First-principles data

| Compound | Symmetry | Case | measured | Theory | Result |
|---|---|---|---|---|---|
| delafossite CuScO2 | R-3m | - | - | HSE06 | static dielectric constant 11.3 |
| CuHS | P4/nmm, no. 129 | - | - | r²SCAN+D4 | volume 13.4 Å³ per atom |
| AgAsS2 | C2/c, no. 15 | - | AgAsS2 (phase not stated): band gap 2.11 eV (295 K, indirect, polarization parallel to crystal axis, indirect absorption edge) | r2SCAN | calculated band gap 0.84 eV |
| IrGaSi | F-43m | wavelength: 532, thickness: 10 | - | PBE, from the optical spectrum | plasma energy of the free electrons 7.37 eV |